Simulation summary

DFT (PBEsol) run on (100)-oriented RuAuGe2 surface in Pmn2_1, 5.5 Å film finished: specific surface energy = 1.40 J/m²
DFT (PBEsol) run on ZrSiC2 in P6_3mc finished: V/N = 13.1 Å³ per atom
DFT (PBEsol) run on Li2ClBr in P4/mmm, (110) surface, 16.0 Å film finished: E_vac − E_CBM = 1.40 eV
DFT (PBEsol) run on SnS (tin monosulfide) in Pnma, (010) surface plane, 8.1 Å film finished: E_vac − E_CBM = 4.08 eV [expt.: SnS (Pnma): electron affinity = 3.65 eV (single crystal, 300 K, XPS and IPES)]
DFT (PBE) run on PtAu in P4/mmm, neutral Pt vacancy, 32-atom cell (remark: doubtful) finished: near-Fermi-level density of states (DOS, window half-width ≈ 0.4 eV) = 0.784 states/eV per atom
DFT (PBE) run on YCu4Al8 in Immm finished: near-Fermi-level density of states (DOS, window half-width ≈ 0.4 eV) = 0.270 states/eV per atom
DFT (PBEsol) run on AgSnSe2 (silver tin diselenide) in R-3m, neutral Se antisite on the Sn site, 28-atom cell finished: near-Fermi-level density of states (DOS, window half-width ≈ 0.4 eV) = 0.290 states/eV per atom
DFT (PBEsol) run on (001)-oriented MnP-type palladium monosilicide surface in Pnma, 9.1 Å film finished: vacuum work function = 4.75 eV
LAK run on MgSn3O4 in Amm2, two-dimensional crystal, 2 layers (remark: doubtful) finished: valence band maximum below the vacuum level = 5.16 eV
hybrid DFT (HSE06) run on Zr2N2ClBr in R3m, two-dimensional crystal, 1 layer finished: computed minimum direct band gap = 3.205 eV
DFT (PBE) run on Ni2GaBi in Pmn21, (100) surface, 8.1 Å film finished: vacuum work function = 4.33 eV
GFN1-xTB (tight binding) run on GeSi2N4 in P2_1/m finished: average electron effective mass = 0.98 m_0
DFT (PBEsol) run on Al4As3Sb in Pmm2 (remark: doubtful) finished: static εr = 12.3
GFN1-xTB (tight binding) run on NbMo3S8 in Pmm2 (remark: doubtful: it relaxed to a cell whose proportions differ from the given one's by over 8%) finished: near-Fermi-level density of states (DOS, window half-width ≈ 0.4 eV) = 0.314 states/eV per atom
DFT (LDA) run on NiCu, (001) slab, about 8 Å thick ({311} on the underlying cubic axes), with Ag for the outermost Cu finished: near-Fermi-level density of states (DOS, window half-width ≈ 0.2 eV) = 1.073 states/eV per atom, electron spin polarization in an energy window around EF = -39.93 %, maximum spin magnetic moment on a single atom = 0.281 μB
DFT (LDA) run on WS2 (tungsten disulfide) in P6_3/mmc, I at the S position, 1 in 16 (remark: doubtful: it includes the strain energy of another functional's geometry) finished: energy of substitution = 2.25 eV
PBE+D3(BJ) run on AlGaO3 in R3c, neutral vacancy on the Ga sublattice, 40-atom cell finished: M_tot per cell = 3 μB, maximum spin magnetic moment on a single atom = 0.411 μB
DFT (r2SCAN) run on SnSi7 in P-43m, P substituting for Si (next to 4 Si), 1 in 28 finished: energy of substitution = 0.46 eV
DFT (r2SCAN) run on GaSe (gallium selenide), neutral vacancy on the Se sublattice in a sheet, 64-atom cell, Ga-rich (remark: doubtful: it includes the strain energy of another functional's geometry) finished: ΔEf = 1.92 eV
DFT (PBE) run on TaWAs4 in Cm, neutral As-on-W antisite, 36-atom cell finished: mean radial displacement of the defect's first coordination shell (positive outward) = 0.085 angstrom, greatest distance moved by any host atom = 0.184 angstrom
DFT (PBEsol) run on (10-10)-oriented Sc2YN3 surface in P-3m1, 5.6 Å film finished: average distance from each atom to its closest neighbor = 2.021 angstrom, film thickness (nucleus to nucleus) = 4.153 angstrom, smallest interatomic separation = 1.977 angstrom
DFT (PBE) run on CuGaTe2 (copper gallium telluride) in R-3m, Pb at the Cu position, 1 in 7 finished: unit-cell edge length a = 4.103 angstrom, unit cell dimension c = 19.88 angstrom, mean dopant–neighbour distance over the 6 closest atoms = 3.073 angstrom, relative change in volume per atom = 4.339 %
DFT (PBEsol) run on Cd6Te5Se in Cm finished: density = 5.802 g/cm³, average distance from each atom to its closest neighbor = 2.753 angstrom, unit-cell edge length a = 16.82 angstrom, lattice parameter b = 4.544 angstrom, unit cell dimension c = 10.82 angstrom, interaxial angle β in the conventional cell = 105.6 °
DFT (PBEsol) run on (11-20)-oriented SnGeTe2 surface in C2/m, 8.6 Å film finished: average distance from each atom to its closest neighbor = 2.817 angstrom, film thickness (nucleus to nucleus) = 6.677 angstrom, smallest interatomic separation = 2.765 angstrom